formula; system; theory; remark; Ga-69 isotropic HFCC [MHz]; smallest-magnitude principal value of the ⁶⁹Ga hyperfine tensor [MHz]; ⁶⁹Ga hyperfine tensor eigenvalue of second-largest magnitude [MHz]; largest-magnitude principal value of the ⁶⁹Ga hyperfine tensor [MHz]
Ga2O3 with an amorphous structure; "Ga atom (neighbours O at 1.89, 1.90, 1.93, 1.96 and 1.99 Å; nearest metal Ga at 2.94 Å; 4.72 Å from the defect) at an O vacancy (charge +1; the missing O was bonded to 3 Ga; nearest metals Ga at 1.7 Å, Ga at 1.9 Å, Ga at 2.5 Å, Ga at 3.0 Å and Ga at 3.5 Å)"; r2SCAN; "not checked against measurements; a learned potential made the glass; this method's Ga and In couplings were 30 to 70% too small in two measured radicals; the isotropic part lacks core polarization; this form is never the stable one in HSE06"; 60.6; 57.0; 57.7; 67.0
InGaZnO4 (amorphous, quench rate = 270 K/ps); "Ga atom (neighbours O at 1.78, 1.89, 2.00 and 2.02 Å; nearest metal Ga at 2.83 Å; 1.67 Å from the defect) at an O vacancy (charge +1; the missing O was bonded to 1 In and 2 Ga; nearest metals Ga at 1.5 Å, Ga at 1.7 Å, In at 2.4 Å, In at 3.4 Å and In at 3.7 Å)"; HSE06 on r2SCAN geometries; "not checked against measurements; a learned potential made the glass; this method's Ga and In couplings were 30 to 70% too small in two measured radicals; the isotropic part lacks core polarization; this form is never the stable one in HSE06"; 749; 708; 710; 828
amorphous Ga-Zn oxide (Ga:Zn = 5:1); "Ga atom (neighbours O at 1.80, 1.88 and 1.88 Å; nearest metal Ga at 2.67 Å; 1.84 Å from the defect) with the most spin in its sphere at an O vacancy holding one H (charge 0; as H on metal; the missing O was bonded to 3 Ga; nearest metals Ga at 1.5 Å, Ga at 1.8 Å, Ga at 2.1 Å, Ga at 3.2 Å and Ga at 3.7 Å)"; LAK on r2SCAN geometries; "not checked against measurements; a learned potential made the glass; the isotropic part lacks core polarization; this form is never the stable one in HSE06"; 1651; 1575; 1576; 1803
amorphous Ga-Zn oxide (Ga:Zn = 1:1); "Ga atom (neighbours O at 1.80, 1.84, 1.87 and 1.87 Å; nearest metal Zn at 2.93 Å; 4.58 Å from the defect) at an O vacancy (charge +1; the missing O was bonded to 2 Ga and 1 Zn; nearest metals Ga at 1.8 Å, Zn at 2.5 Å, Ga at 2.7 Å, Zn at 3.6 Å and Ga at 3.7 Å)"; HSE06 on r2SCAN geometries; "not checked against measurements; a learned potential made the glass; this method's Ga and In couplings were 30 to 70% too small in two measured radicals; the isotropic part lacks core polarization; this form is never the stable one in HSE06"; 63.3; 60.3; 60.5; 69.3